We ran RPBE//rev-vdW-DF2 on HCl* → Cl* + H* on Cl-precovered Rh(111) (4.0 Cl atoms/nm²) (1.01 nm² cell) (remark: an adsorbed state may be short-lived; the saddle is mainly another motion than the bond's breaking; the reactant is unbound in this method, so this means little) and found that its intrinsic activation energy of the surface step, from the adsorbed reactant is 0.04 eV.